{"formula": "MgSiNSb", "sg": "P3m1, trigonal", "case": "+1% uniaxial strain along [0001]", "xc": "RPBE", "lowest optical phonon at the zone centre (negative if imaginary) [cm⁻¹]": 116.5}
{"formula": "MoReS4", "case": "nanosheet, +0.8% biaxial strain in its plane", "xc": "CHGNet 0.3.0 (machine-learned potential)", "lowest optical phonon at the zone centre (negative if imaginary) [cm⁻¹]": 121.0}